Simulation summary

* Ni7Ag (Fmm2, no. 42): r2SCAN near-Fermi-level density of states (DOS, window half-width ≈ 0.2 eV) 1.338 states/eV per atom, spin polarisation near the Fermi level -77.99 %, maximum site-projected spin moment 0.718 μ_B